First-principles data

L12 SnPt₃(111) slab in Pm3̄m, #221, 11.6 Å thick film by PBEsol → N(E) within ~0.2 eV of EF 0.754 states/eV per atom
CaRh2Al2 in P4/mbm by r2SCAN+rVV10 → N(E) within ~0.2 eV of EF 0.290 states/eV per atom
monoclinic Ir₂Fe(100) slab in C2/m, #12, 14.0 Å thick film by HSE06 (remark: not the ground state) → N(E) within ~0.2 eV of EF 0.562 states/eV per atom, near-EF spin polarization -8.73 %, maximum atom-resolved spin moment 3.527 μ_B
Fe2Pd6Cu in Fmmm, (001) surface, 11.6 Å film by HSE06 → N(E) within ~0.2 eV of EF 0.303 states/eV per atom, near-EF spin polarization -39.02 %, maximum atom-resolved spin moment 3.866 μ_B
tetragonal Zn₄PtHf₅(101) slab in P4/mmm, #123, 12.9 Å thick film by LDA → N(E) within ~0.2 eV of EF 0.761 states/eV per atom
tetragonal Ga₂Co₃V in P4/mmm, #123 by HSE12s → N(E) within ~0.2 eV of EF 0.415 states/eV per atom
monoclinic Ga₂Ca₃Ge₄(010) slab in C2/m, #12, 8.2 Å thick film by r2SCAN+SOC (remark: doubtful: the cells may differ in a second way, such as a distortion that only some of them made, so their differences needn't come from the stated change) → N(E) within ~0.2 eV of EF 0.239 states/eV per atom
trigonal Sc₂BaS₃(112̄0) slab in P3̄m1, #164, 9.5 Å thick film by r2SCAN+SOC → N(E) within ~0.2 eV of EF 0.501 states/eV per atom